DFT results

| formula | space group | functional | result |
|---|---|---|---|
| MoSi62N | R3m | r²SCAN | bulk elastic modulus 97 GPa |
| Bi2CdS4 | C2/m | r2SCAN+rVV10 | magnetic moment 0.00 μB/atom |
| SrNi2B2C | I4/mmm | r²SCAN | shear modulus μ 72 GPa; elastic modulus 187 GPa |
| Al4Ge3O12 | C2/c | HSE06 | calculated energy band gap 5.48 eV |